DFT results

[DFT-r2SCAN] stannite-type Cu2HgGeS4: stiffness matrix element C11 = 103 GPa, stiffness matrix element C12 = 66.7 GPa, stiffness matrix element C13 = 64.1 GPa, stiffness matrix element C33 = 95.8 GPa, stiffness matrix element C44 = 38.6 GPa, stiffness matrix element C66 = 44.7 GPa
[DFT-r2SCAN] Ba3SrSb2O9 in P-3m1: hull distance = 24 meV/atom, cohesive energy (E_coh) = 5.09 eV per atom, ρ = 6.41 g/cc, formation energy with SOC = -2.511 eV per atom
[DFT-r2SCAN] BaCuN in C2/c: occupation n_5p per Ba atom = 6.0, centre of gravity of the occupied Ba 5p states with respect to the Fermi energy = -13.25 eV, occupation n_3d per Cu atom = 9.5, centre of gravity of the occupied Cu 3d states with respect to the Fermi energy = -3.10 eV, occupation n_2p per N atom = 4.6, centre of gravity of the occupied N 2p states with respect to the Fermi energy = -2.77 eV
[DFT-HSE06] NaCuAsO4 in P2_1/c: magnitude of the largest Cu magnetic moment within atomic spheres = 0.78 μ_B
[DFT-r2SCAN] Sc4PS2 in Cmcm: ε′(633 nm) = -1.1, imaginary part of the relative permittivity at 633 nm = 11
[r²SCAN+rVV10] C32H36Al2Cl2CrN2S2 in P-1: occupation n_3p per Cl atom = 5.4, occupied Cl 3p band center relative to the valence band maximum = -3.83 eV
[DFT-r2SCAN] ScNi2In in Pmma: imaginary part of the interband dielectric function at 3 eV = 13, imaginary part of the interband dielectric function at 5 eV = 6.6
[r²SCAN+rVV10] C32H32N2O3 in C2: atomic volume = 8.7 Å3/atom
[DFT-r2SCAN] La3Pd4Ge4 in Immm: electronic DOS at the Fermi energy = 0.64 per eV per atom
[r²SCAN+U] Sr2FeAlO6 in P4/mmm: wavelength of the dip in reflectivity = 740 nm, reflectivity at the dip = 17 %
[DFT-r2SCAN] V2Pd8Zn in C2/m: largest local spin moment inside an integration sphere = 1.54 μ_B
[DFT-r2SCAN] BaYF5 in P4/mmm: in-plane (ab) electron effective mass = 0.57 m_e, m_e*[001] = 1.2 m_e
[r²SCAN+rVV10] CdIn2Se4 in I-42m: m*_DOS (electrons) = 0.14 m_e, effective density of states for electrons at T = 300 K = 1.4e+18 cm^-3, CB1–CB2 separation = 1.65 eV, effective hole mass = 0.76 m_e, valence-band density-of-states effective mass = 2.0 m_e, effective valence band density of states (300 K) = 6.9e+19 cm^-3
[DFT-r2SCAN] Mg2Pd5In in Pbam: principal component of the electric field gradient at the magnesium site = -0.31 ×10²¹ V/m², magnesium electric field gradient (EFG) asymmetry parameter = 0.71, size of the Mg NMR quadrupolar coupling C_Q = 1.49 MHz, highest NQR transition frequency for Mg = 0.413 MHz, principal component of the electric field gradient at the indium site = 5.45 ×10²¹ V/m², indium electric field gradient (EFG) asymmetry parameter = 0.90
[r²SCAN+rVV10] C31H32BrN3O3 in P1: mean Bader basin volume V_Bader of C = 9.5 Å^3, mean Bader basin volume V_Bader of H = 6.7 Å^3, mean Bader basin volume V_Bader of O = 15.2 Å^3, mean Bader basin volume V_Bader of N = 12.3 Å^3, mean Bader basin volume V_Bader of Br = 37.4 Å^3
[DFT-r2SCAN] Sr2Rh3Ir in R-3m: atomic volume = 19.0 Å3/atom